Computed values

Within HSE, the (110) surface plane of TiTa8 (space group I4/mmm, tetragonal) (slab thickness = 13.9 Å) is found to have a density of states within about 0.2 eV of the Fermi energy of 1.114 states/eV per atom.
Within mBEEF, the (11-20) surface plane of LaYSeS (space group R3m, rhombohedral) (slab thickness = 4.0 Å) is found to have a density of states within about 0.2 eV of the Fermi energy of 0.938 states/eV per atom.
Within r²SCAN, the (010) surface plane of Ca2O2Cl3 (space group C2/m, monoclinic) (slab thickness = 6.0 Å) is found to have a density of states within about 0.2 eV of the Fermi energy of 0.632 states/eV per atom.
Within r²SCAN, the (100) surface plane of Ni2AuGa (space group Pmma, orthorhombic) (slab thickness = 8.9 Å) is found to have a density of states within about 0.2 eV of the Fermi energy of 0.586 states/eV per atom.
The (100) surface of LaRuNAs (space group P4/nmm) (6.1 Å film) was studied in HSE, where its density of states within about 0.2 eV of the Fermi energy equals 0.300 states/eV per atom.
Within HSE, ErCoSi2 (space group Cmcm, orthorhombic) is found to have a density of states within about 0.2 eV of the Fermi energy of 0.341 states/eV per atom, a spin polarization near EF of -2.99 % and a largest single-site spin moment (m_max) of 3.025 μB.
Within GAM, the (010) surface plane of Co2Pt2Cu (space group Imm2, orthorhombic) (slab thickness = 7.2 Å) is found to have a density of states within about 0.2 eV of the Fermi energy of 1.090 states/eV per atom, a spin polarization near EF of -70.84 % and a largest single-site spin moment (m_max) of 2.072 μB.
HfTi2Si2 (space group P4/mbm, tetragonal) was studied in HISS, where its density of states within about 0.2 eV of the Fermi energy equals 0.522 states/eV per atom.
The (100) surface plane of Hf5TiN5 (space group C2/m, monoclinic) (slab thickness = 4.7 Å) was studied in r2SCAN+SOC, where its density of states within about 0.2 eV of the Fermi energy equals 0.580 states/eV per atom.
Within r²SCAN, the (001) surface plane of CaPtGe (space group P2_13, cubic) (slab thickness = 12.9 Å) is found to have a density of states within about 0.2 eV of the Fermi energy of 0.431 states/eV per atom.
Within r²SCAN, the (010) surface plane of SrZn2Sn2 (space group P2_1/m, monoclinic) (slab thickness = 6.8 Å) (remark: doubtful) is found to have a density of states within about 0.2 eV of the Fermi energy of 0.400 states/eV per atom.
Within r²SCAN, a (110) film of ScAuAgGa (about 9 Å thick) is found to have a density of states within about 0.2 eV of the Fermi energy of 0.476 states/eV per atom.